DFT results

r²SCAN predicts that Au5 Cu1 Pt12 [P31m, trigonal] has a mean atomic volume of 15.7 Å3/atom. r2SCAN+U+rVV10 predicts that W3Mo2O15 [Pnma] has a mean atomic volume of 13.0 Å3/atom. r²SCAN predicts that BaAg2GeSeS3 [Cm] has a mean atomic volume of 24.4 Å3/atom. r2SCAN+rVV10 predicts that BiCoS [P213] has a mean atomic volume of 17.4 Å3/atom. r2SCAN+rVV10 predicts that Cs3 O1 Sb1 [P-4m2, tetragonal] has a mean atomic volume of 39.1 Å3/atom. r²SCAN gives Hf1 O3 Sn1 [Pnma, orthorhombic] a mean atomic volume of 15.1 Å3/atom. r2SCAN+rVV10 predicts that Mg3In7Te8 [R-3m] has a mean atomic volume of 30.9 Å3/atom. HSEsol gives Cd1 Mg2 S2 Se1 [Cmc2_1, orthorhombic] a mean atomic volume of 24.1 Å3/atom. r2SCAN+rVV10 predicts that La2O2(CN2) [P-3m1] has a mean atomic volume of 16.4 Å3/atom. r²SCAN predicts that Li3 Na1 O2 [Ia-3, cubic] has a mean atomic volume of 9.8 Å3/atom. r2SCAN+rVV10 gives B12 O25 Zn8 [Cm, monoclinic] a mean atomic volume of 9.1 Å3/atom. r²SCAN gives N12 Sc3 W1 Zr8 [C2/m, monoclinic] a mean atomic volume of 11.7 Å3/atom.